Within PBEsol on r²SCAN geometries, S on Ru's site at the coherent twin boundary on (10-11) in Ru (space group No. 194) (remark: not checked against measurements; a lower structure may be missing) is found to have a segregation energy at the smaller site in the fault plane (negative = bound) of -1.099 eV. Within RPBE//rev-vdW-DF2, the reaction Ir(CH2CHCH2)2* + O* → Ir(CH2CHCH2)(CH2CCH2)* + OH* on Ir(111) (remark: the barrier may be far too high, as the path may not begin at the reactant's lowest pose) is found to have an activation barrier with respect to the separately adsorbed reactants of 1.40 eV. Within PBEsol (partly with r²SCAN force constants) + T-matrix and Boltzmann transport, a P_O center in sapphire (Al2O3) (-1 charge state, excluding phonon scattering by free carriers, isotropic average) (remark: the same calculation in r2SCAN missed its lab check on dopants that give free carriers; the defect's scattering is probably a little low) is found to have a lattice thermal conductivity at room temperature for a defect concentration of 1 × 10¹⁷ cm⁻³ of 36.4 W/mK, a lattice thermal conductivity at room temperature for a defect concentration of 1 × 10¹⁸ cm⁻³ of 36.3 W/mK, a lattice thermal conductivity at room temperature for a defect concentration of 1 × 10¹⁹ cm⁻³ of 34.9 W/mK, a phononic thermal conductivity at room temperature with 1 × 10²⁰ defects per cubic centimeter of 27.1 W/mK and a κL at room temperature with 1 × 10²¹ defects/cm³ of 13.9 W/mK. An In atom (with a share of the trapped electrons; neighbours O at 2.14, 2.19, 2.25, 2.32 and 2.40 Å; nearest metal Zn at 2.73 Å; 2.82 Å from the defect) at interstitial H (charge -1; as a hydroxyl; nearest metals Zn at 2.4 Å, Zn at 2.6 Å, In at 2.8 Å, In at 2.8 Å and In at 2.9 Å) in InGaZnO4 (amorphous) was studied in LAK ΔSCF on r²SCAN geometries (remark: not checked against measurements; a learned potential made the glass; it may ionize in a larger cell; metals trap two of the electrons, and in HSE06 such forms are almost never as stable as charge +1; without the cell's charged background, about 0.2 eV higher per unit of positive charge), where its In 3d core-level shift (CLS) from the mean In binding energy in the pristine film equals -0.82 eV. Within harmonic transition-state theory on r²SCAN+rVV10//rev-vdW-DF2, the reaction CCC(C)O* → CCO* + C2* on Mo(110) (remark: the same calculation in rev-vdW-DF2 missed its lab check on barriers) is found to have a log10(k1/s⁻¹), forward step, T = 200 °C of 7.9, a log10(k1/s⁻¹), forward step, T = 300 °C of 9.0, a log10(k1/s⁻¹), forward step, T = 400 °C of 9.8 and a lg(k_rev/s⁻¹) at 300 °C, site-normalised, unit coverages of 0.6. An In atom (bonded to 5 O and 1 H; to 6 O without the defect; 2.00 Å from the defect) at an O vacancy holding two H (charge +2; as one H on metal and a hydroxyl; the missing O was bonded to 3 In; nearest metals In at 1.8 Å, In at 2.2 Å, In at 2.3 Å, In at 3.7 Å and In at 3.7 Å) in amorphous indium-gallium oxide (3:1 In:Ga) was studied in HSE06 on r²SCAN geometries (remark: such values missed their lab check, which had only other elements; a learned potential made the glass), where its ¹¹⁵In quadrupolar coupling constant C_Q equals 145 MHz. Within transition-state theory on r²SCAN+rVV10, HfI4 adsorbed on a full inhibitor layer of bis(dimethylamino)dimethylsilane (bound by SiMe2(NMe2)2 → SiC4H12N* + C2H6N*; 1.3 per nm²), less one molecule per cell, on clean (110) surface of tungsten (1.48 nm² periodic slab, gas held at 10 Pa) (remark: not checked against measurements; with estimated vibrations) is found to have a base-10 logarithm of the equilibrium fractional coverage of the intact adsorbate at 250 °C, without reactions of 0.0. Within optB88-vdW//rev-vdW-DF2, the reaction NH* + O* → OH* + N* on Si-terminated hexagonal MoSi2(10-11) (remark: the same calculation in rev-vdW-DF2 missed its lab check) is found to have an activation barrier with respect to the separately adsorbed reactants of 0.94 eV. Within DFT-r2SCAN, HfSb2 (space group No. 58) (at the r2SCAN equilibrium geometry, lattice constants ordered c < a < b) is found to have a resistivity–mean free path product for transport along a, constant-λ approximation of 134 ×10⁻¹⁶ Ω m², a (ρ₀λ)_b, constant mean free path of 62.9 ×10⁻¹⁶ Ω m², a (ρ₀λ)_c, constant mean free path of 78.0 ×10⁻¹⁶ Ω m² and a resistivity scaling figure of merit ρλ (constant-λ approximation, from orientation-averaged σ) of 82.9 ×10⁻¹⁶ Ω m². substitutional Mo at the Ru site 4.2 Å below the Ru/Si-terminated (110) surface of CsCl-type RuSi was studied in rev-vdW-DF2, where its Mo height above the topmost atoms of the clean surface equals -4.17 Å, its off-center displacement of Mo equals 0.07 Å, its nearest Mo–Si separation equals 2.54 Å, its nearest Mo–Ru separation equals 2.96 Å, its atoms-in-molecules (AIM) charge of molybdenum equals 0.05 e and its greatest distance moved by a host atom equals 0.11 Å. Within RPBE, the Ti adatom on Al-terminated D022 Al3Ti(001) (ideal cut, lowest-energy termination) (remark: not checked against measurements; its lowest form is Ti on Al's site plus Al adatom; uses lower magnetic states in which it wasn't relaxed) is found to have an effective formation energy, measured from the perfectly stoichiometric bulk crystal at 300 °C of 1.54 eV. an Mo_2 cluster adsorbed on the α-cristobalite SiO2(101) surface at a coverage of 4.9 single silanols/nm² (no reaction with the surface) was studied in DFT-PBEsol (remark: the same calculation in r2SCAN+rVV10 missed its lab check; may include a change of the surface itself; rests on an intact structure that is metastable against reacting with the surface), where its energy of the heaped or upright form less the flat-lying form equals -0.23 eV. the gas-phase ligand exchange MoH2Cp2 + AlH3 → MoH3Cp + AlH2Cp was studied in PBE0-D3(BJ)//ωB97X-D3(BJ) (remark: not checked against measurements), where its H(TS) − ΣH(isolated starting reactants) at 298 K for step 2 of 2 on the singlet path equals 2.3 kJ mol⁻¹. A V_Ga-F_N pair in wurtzite GaN (charge -1, atom: Ga with 3 N at 1.89 to 1.91 Å and 1 F at 2.06 Å, 2.1 Å from the defect) was studied in PBEsol ΔSCF on r²SCAN geometries (remark: such values missed their lab check, which had only other elements), where its binding-energy shift of the Ga 2p photoemission peak from its position in the defect-free material equals 0.54 eV. The reaction SiH3(NiPr2) → C6H16NSi* + H* (by C-H scission; SiH3(NiPr2) = (diisopropylamino)silane) at a full inhibitor layer of butanethiol (bound by BuSH → C4H9S* + ½ H2; 6.1 per nm²), less one molecule per cell, on bare Cu(111) (1.48 nm² cell) was studied in r²SCAN+rVV10 (remark: not checked against measurements; other bonds change too), where its ΔE, separated reactants → adsorbed products equals 1.30 eV. Within DFT-r2SCAN, La11Ni4In9 (space group No. 65) (at the r2SCAN equilibrium geometry, lattice constants ordered c < a < b) is found to have a ballistic conductance per unit area across the (001) plane of 0.345 ×10¹⁵ S/m², a ballistic conductance per unit area across the (100) plane of 0.137 ×10¹⁵ S/m², a ballistic conductance per unit area across the (010) plane of 0.156 ×10¹⁵ S/m², a ballistic conductance per unit area across the (110) plane of 0.149 ×10¹⁵ S/m², a ballistic conductance per unit area across the (101) plane of 0.338 ×10¹⁵ S/m² and a ballistic conductance per unit area across the (011) plane of 0.343 ×10¹⁵ S/m². A C atom (bonded to 4 C) of gaseous pivalic acid (tBuCOOH) (gas phase, single molecule) was studied in r²SCAN on r²SCAN+rVV10 geometries, where its initial-state Bader charge of C (no core hole) equals 0.10 e and its net Bader charge of the core-ionized carbon atom, core-hole charge included equals -1.02 e. the gas-phase reaction Sn(OiPr)2 → Sn(OH)(OiPr) + propene was studied in r²SCAN-D4//PBE0-D3(BJ) (remark: not checked against measurements), where its one-step activation enthalpy at 298 K equals 233.1 kJ mol⁻¹. The (211) surface of Al3Ta (space group I4/mmm) (outer planes as cut: Al/Al/Al/Ta at depths of 0.0/0.4/0.8/1.3 Å, axes: 3.8 × 3.8 × 8.6 Å) was studied in optB88-vdW//rev-vdW-DF2 (remark: not checked against measurements), where its work function equals 4.3 eV. In experiments on Al3Ta (phase not stated), the work function is 3 eV (1500 K, approximate). GaMe3 adsorbed on fluorinated wurtzite ZnO(10-10), with 11.9 F per nm² (molecularly adsorbed at 0.75 per nm²) was studied in HSE06-D3//r²SCAN+rVV10 (remark: not checked against measurements; partly dissociated, with a bond stretched by over 18%; the surface is metastable, as it has a lower form; at best metastable, as a reacted form is lower in r2SCAN+rVV10; a bond of the surface opens), where its electronic adsorption energy ΔE_ads, exothermic negative equals -0.95 eV. Within PBEsol on r²SCAN geometries, the antiphase boundary on (110) in InSb (space group No. 216) (laterally shifted from the ideal geometry, 3% out-of-plane tension, constant-stress work term included) (remark: not checked against measurements) is found to have a fault energy per unit area of 181 mJ/m². Within DFT-r2SCAN, S-for-Mo substitution at the CSL interface of tetragonal MoSi2(110) and TiN(111) (Ti-terminated) (solute coverage 1 atom per 0.71 nm², 4:9 coincidence cell, 0.1° rotation, TiN strained 0.9% and 0.6%) (remark: not checked against measurements; an idealized interface, with no sites tried inside the TiN; the conductor would break within itself first) is found to have a fracture-surface segregation energy of a substitutional solute relative to bulk MoSi2, solute on the MoSi2 side (negative if bound) of -5.87 eV. Within r²SCAN+rVV10//rev-vdW-DF2, the TiSi (111) surface (space group No. 62) (outer planes as cut: Ti/Si/Ti/Si at depths of 0.0/0.3/0.4/1.0 Å, axes: 6.5 × 3.6 × 5.0 Å) (remark: not checked against measurements) is found to have a work function of 3.8 eV. 2H-WS2 (monolayer, free-standing), defect: CH3_S was studied in DFT-HSE06 (remark: the same atoms are lower as another defect; a lower bound, as the guest's own compounds aren't counted; not checked against measurements), where its ΔHf of the neutral defect, W-rich, C referenced to graphite and H to H2 gas equals 2.00 eV and its ΔHf of the neutral defect, S-rich, C referenced to graphite and H to H2 gas equals 3.37 eV. Within DFT-r2SCAN, P-for-W substitution at the CSL interface of tetragonal WSi2(110) and TiN(111) (Ti-terminated) (minimum-energy site, areal solute density 1/0.71 nm⁻², commensurate 4:9 surface cells, θ = 0.2°, ε(TiN) = 1.2%, 0.4%) (remark: an idealized interface, with no sites tried inside the TiN) is found to have a minimum P-Si distance from the solute of 2.32 Å, a minimum P-Ti distance from the solute of 2.59 Å, a minimum P-W distance from the solute of 2.60 Å, a Bader charge of the P solute of -1.40 e, a Hirshfeld magnetic moment of the phosphorus solute of 0.00 μB and a Voronoi cell volume of the P solute of 14.3 Å³. the gas-phase reaction Ag(OEt) → AgH + MeCHO was studied in ωB97M(2)//PBE0-D3(BJ) (remark: not checked against measurements), where its one-step activation enthalpy at 298 K equals 109.4 kJ mol⁻¹. a 4-layer stack of H-MoTe2 in AbA BaB AcA CaC stacking (stacking listed bottom to top, anions in uppercase) was studied in r²SCAN+rVV10 (remark: not checked against measurements), where its change in average atomic-site electrostatic potential from layer 1 to layer 2 (numbered from the bottom up) equals 5.4 mV, its transferred electron density Δn from layer 1 (lower) to layer 2 (upper) equals -0.09 ×10¹² cm⁻², its change in average atomic-site electrostatic potential from layer 2 to layer 3 (numbered from the bottom up) equals -50.0 mV, its transferred electron density Δn from layer 2 (lower) to layer 3 (upper) equals 1.59 ×10¹² cm⁻², its change in average atomic-site electrostatic potential from layer 3 to layer 4 (numbered from the bottom up) equals -7.8 mV and its transferred electron density Δn from layer 3 (lower) to layer 4 (upper) equals 0.11 ×10¹² cm⁻². *SiI3OCH(CH3)2 → *SiI2OCH(CH3)2 + *I on C54-TiSi2(111) (Si-terminated) was studied in rev-vdW-DF2 (remark: not checked against measurements), where its reaction energy for separately adsorbed reactants and products equals -1.26 eV. Within ωB97X-D3(BJ), the addition reaction MoO2F2 + BCl3 → MoO(BCl2O)ClF2 in the gas phase is found to have a Mo Hirshfeld charge (product) of 1.00 e and a B Hirshfeld charge (product) of 0.21 e. Within ωB97M-V//ωB97X-D3(BJ), CCl2⁻ formation through loss of neutral CHCl in DEA to gaseous C2HCl3 (parent molecule: trichloroethylene) (remark: not checked against measurements; a ground state's spin is unsure) is found to have a reaction threshold energy from thermochemistry at 0 K of 4.17 eV. A Re_Si center in 4H-SiC (at the k site of Si, total magnetic moment 2 μ_B for q = +1 and 1 μ_B for q = 0) was studied in HISS (remark: this method missed its lab check), where its (0/+) level relative to the valence band maximum equals 2.24 eV and its (0/+) level's depth below the conduction band minimum equals 1.44 eV. Within DFT-r2SCAN, CrB-type CaSi (remark: not checked against measurements) is found to have a ballistic conductance per unit area across the (001) plane of 0.302 ×10¹⁵ S/m², a ballistic conductance per unit area across the (100) plane of 0.229 ×10¹⁵ S/m², a ballistic conductance per unit area across the (010) plane of 0.160 ×10¹⁵ S/m², a ballistic conductance per unit area across the (110) plane of 0.228 ×10¹⁵ S/m², a ballistic conductance per unit area across the (101) plane of 0.279 ×10¹⁵ S/m² and a ballistic conductance per unit area across the (011) plane of 0.289 ×10¹⁵ S/m².